Computed values

Calculations on Sn3SiO8 (R-3) (+2% uniaxial strain along [11-20]) with r2SCAN yield an energy relative to the unstrained cell of 4.090 meV/atom and a uniaxial stress, positive in tension of 6.682 GPa.

Calculations on Ag2CoCu (R3m) with LDA yield an energy of formation of 0.28 eV per atom.